First-principles data

r2SCAN predicts that Mg7Pt2Au2 in Imm2, no. 44 has a width of the hyperbolic range of photon energy of 0.00 eV, a chroma C* of 3, a lightness L* of 86, a redness a* of 3, a yellowness b* of 1 and a least plasma energy over polarisations of 4.82 eV. r2SCAN predicts that HoRu3C in Pm-3m, no. 221 has a width of the hyperbolic range of photon energy of 0.00 eV, a chroma C* of 6, a lightness L* of 74, a redness a* of -1, a yellowness b* of -6 and a least plasma energy over polarisations of 4.71 eV.